Calculated properties

## Ni$_{5}$PtGe$_{2}$Si$_{4}$ (space group Pm), (010) biaxial strain, ε = -1.5%
DFT (PBEsol) results
V/N: 12.2 A^3/atom